Al2CoCu2Nb (Pmma), +2% uniaxial strain along [010]
functional: DFT-r2SCAN
longest distance from Cu to its first shell of neighbours: 2.992 Å
mean transverse strain: -0.878 %

InCuI4 (C2/m), at 4 GPa
functional: r²SCAN+D3(BJ)
longest distance from Cu to its first shell of neighbours: 2.804 Å
change in volume: -12.41 %

Bi4Cu2Ba (Cmmm), -0.8% biaxial strain in the (010) plane
functional: r²SCAN+D3(BJ)
longest distance from Cu to its first shell of neighbours: 2.539 Å
strain normal to the (010) plane: 0.771 %

Cu2SrO3 (Cmmm), +1.5% uniaxial strain along [001]
functional: DFT-r2SCAN
longest distance from Cu to its first shell of neighbours: 1.965 Å
mean transverse strain: -0.129 %

CuNiLa2Si4 (Amm2), -1.2% biaxial strain in the (001) plane
functional: DFT-r2SCAN
longest distance from Cu to its first shell of neighbours: 2.460 Å
strain normal to the (001) plane: 1.004 %

CuPtCo2O4 (P2/c), at 6 GPa
functional: DFT-r2SCAN
longest distance from Cu to its first shell of neighbours: 1.908 Å
change in volume: -2.581 %

Cu9NiPt2 (Cmmm), +3% biaxial strain in the (001) plane
functional: DFT-r2SCAN
longest distance from Cu to its first shell of neighbours: 2.765 Å
strain normal to the (001) plane: -4.753 %

Ru2AgCu3 (Amm2), +1.5% uniaxial strain along [001]
functional: DFT-r2SCAN
longest distance from Cu to its first shell of neighbours: 2.941 Å
mean transverse strain: -0.489 %

Au7AgCuSn3 (Imm2), +1.2% uniaxial strain along [010]
functional: DFT-r2SCAN
longest distance from Cu to its first shell of neighbours: 2.999 Å
mean transverse strain: -0.486 %

C12H12Br4CuN2 (P-1), at 2 GPa
functional: r²SCAN+D3(BJ)
longest distance from Cu to its first shell of neighbours: 2.447 Å
change in volume: -9.239 %

Cu3AgSr4 (Pmm2)
functional: DFT-r2SCAN
longest distance from Cu to its first shell of neighbours: 2.676 Å

PtCu (C2), -2.4% biaxial strain in the (100) plane
functional: DFT-r2SCAN
longest distance from Cu to its first shell of neighbours: 2.752 Å
strain normal to the (100) plane: 2.179 %

Al9Ag2Cu4 (C2/m), -0.75% uniaxial strain along [010]
functional: DFT-r2SCAN
longest distance from Cu to its first shell of neighbours: 2.977 Å
mean transverse strain: 0.300 %

Sn2Cu2Te3 (P21/c), at 2 GPa
functional: DFT-PBEsol
longest distance from Cu to its first shell of neighbours: 2.924 Å
change in volume: -4.540 %

Cu3RuNi (Imm2)
functional: DFT-r2SCAN
longest distance from Cu to its first shell of neighbours: 2.645 Å

Al4CuNi4Ir (Cm), -1.5% biaxial strain in the (100) plane
functional: DFT-PBEsol
longest distance from Cu to its first shell of neighbours: 2.659 Å
strain normal to the (100) plane: 1.399 %